Simulation summary

* CaAgZnGa2 intermetallic in I-4m2, no. 119: r2SCAN quadrupole coupling size (Ga) 1.18 MHz, highest NQR line (Ga) 0.603 MHz
* Ba2Mg15Al2 intermetallic in R-3m, no. 166: r2SCAN field gradient Vzz (Ba) 0.09 ×10²¹ V/m², field gradient's asymmetry (Ba) 0.00, quadrupole coupling size (Ba) 0.497 MHz, highest NQR line (Ba) 0.249 MHz, field gradient Vzz (Al) -1.25 ×10²¹ V/m², field gradient's asymmetry (Al) 0.00
* CoNi2 intermetallic in P21/m, no. 11: r2SCAN elastic constant (C44) 63.3 GPa, elastic constant (C55) 86.5 GPa, elastic constant (C66) 81.5 GPa, elastic constant (C15) -7.8 GPa, elastic constant (C25) 3.8 GPa, elastic constant (C35) 3.5 GPa
* thallium bismuth neptunium sulfide (Tl2Bi2NpS6) in C2/m, no. 12: r²SCAN+rVV10 nearest neighbours (Np–S) 2.70 Å, nearest neighbours (Bi–S) 2.81 Å, nearest neighbours (Tl–S) 3.16 Å